r²SCAN gives In2BAl2P5 (I-4m2) a mass density of 3.639 g/cm³, an average nearest-neighbor distance of 2.326 angstrom, a length of lattice vector a of 3.815 angstrom, a length of lattice vector c of 28.17 angstrom and a mean distance between the boron site and the 4 closest atoms of 2.168 angstrom.
r2SCAN+rVV10 predicts that PbBiTe3 (lead bismuth telluride) (P2_1/m) has a mass density of 7.702 g/cm³, an average nearest-neighbor distance of 3.111 angstrom, a length of lattice vector a of 7.730 angstrom, a unit-cell edge length b of 4.460 angstrom, a length of lattice vector c of 10.59 angstrom and a ∠(a, c) of the conventional cell of 109.3 degrees.